* KCuPu2Cl8 (space group P-1): r2SCAN+rVV10 on-site magnetic moment m_Pu 4.75 μB
* Mn3Co4Ga (space group I4/mmm, tetragonal): r²SCAN λ_dip (reflectance) 740 nm, reflectance at the local minimum of the reflection spectrum 36 %